DFT results

180° (010) wall between ferroelectric domains of Pca21 orthorhombic HfO$_{2}$, with the tetragonal pattern reversed and the polar layers shifted by half a cell, strained across the polar axis by 0% along a and -3% along b / LDA on r²SCAN+rVV10 geometries (remark: not checked against measurements; a lower form on the path isn't counted) / domain wall energy: 354 mJ/m² / barrier to translate the whole wall by one step with each O remaining in its original cation tetrahedron: 612.9 mJ/m²